| formula | method | remark | out-of-plane diffusion barrier across the sheet from the top side, from the landing site [eV] | energy barrier for penetration through the sheet from below, measured from the landing site [eV] |
|---|---|---|---|---|
| lone vanadium adatom on suspended monolayer 1H-MoTe<sub>2</sub> with one oxygen dopant replacing an Te atom of the upper face | HSE06+rVV10 on r2SCAN+rVV10 geometries | not checked against measurements; a trap on the path costs more to leave; from below, a trap on the path costs more to leave | 1.82 | 0.81 |